Task: estimate the HSE06 with r2SCAN's spin-orbit shift result for a vertical ZrSe2/WSe2 heterostructure of monolayers.
Answer: calculated band gap E_g of WSe2 1.72 eV and calculated band gap E_g of ZrSe2 1.08 eV

Task: estimate the HSE06 with r2SCAN's spin-orbit shift result for a vertical PbI2/MoSeTe heterostructure of monolayers.
Answer: calculated band gap E_g of MoSeTe 1.59 eV and calculated band gap E_g of PbI2 2.54 eV

Q: What does HSE06 with r2SCAN's spin-orbit shift give for a vertical CdBr2/PtTeS heterostructure of monolayers?
A: The calculated band gap E_g of PtTeS is 1.23 eV and the calculated band gap E_g of CdBr2 is 4.38 eV.